Computed values

Mn3Ni (I4/mmm)
functional: r²SCAN
ΔH_f: -0.13 eV per atom

TaGe2 (P6222)
functional: r²SCAN
ΔH_f: -0.20 eV per atom

Mn3Rh (Cmcm)
functional: r²SCAN
ΔH_f: -0.31 eV per atom

Ti3Ni4As4 (Pm)
functional: r²SCAN
ΔH_f: -0.76 eV per atom